{"formula": "cubic zinc telluride", "sg": "F-43m", "expt.": "band gap 2.25 eV (sphalerite, at Γ)", "xc": "mBJ", "calculated band gap in mBJ [eV]": 2.41}